Calculated properties

r2SCAN ΔSCF on r2SCAN+rVV10 geometries run on α-cristobalite SiO2(101) with 4.9 single silanols per nm², Y atom (bonded to 15 C, and to O of the surface) of intact adsorbed YCp3, coverage 0.61 per nm² (remark: its lab check passed, but had no case like this; its calibration, in a metal, may not carry over; less sure for a transition metal in a compound) finished: Y 3d5/2 core ionization energy (relative to the vacuum level of the surface with no adsorbate, calibrated using one experimental peak) = 162.14 eV
PBEsol ΔSCF on r2SCAN+rVV10 geometries run on (111)-oriented bixbyite Y2O3 with a bare surface (remark: its lab check passed, but had no case like this; its calibration, in a metal, may not carry over) finished: E_B(Y 3d5/2) (interior site ~4 Å deep, E_vac = 0, calibrated to one experimental line) = 160.67 eV